DFT results

According to HSE06 hybrid DFT, HfZr2Pt2NiAl3 (space group Amm2) has a volume of 17 Å³/atom. According to SCAN+rVV10, a Pt8Ge(0 0 1) slab (space group I4/mmm, #139) (7.9 Å film) has a density of states within about 0.2 eV of the Fermi level of 0.904 states/eV per atom. At the SevenNet-l3i5 (machine-learned potential) level, CaMg3O8 (space group R-3, #148) shows a bulk modulus of 104 GPa. At the PET-OMat-S (machine-learned potential) level, V_In^{×} (site 2 of 2) in NiIn2Te4 (space group I-4, #82) (35-atom cell, from the pure elements) shows a formation energy of 1.4 eV.